Calculated properties

BLYP run on Pt₂Ni in #63, constrained to the Ir₂Ni lattice finished: magnetic moment per atom = 0.36 μB per atom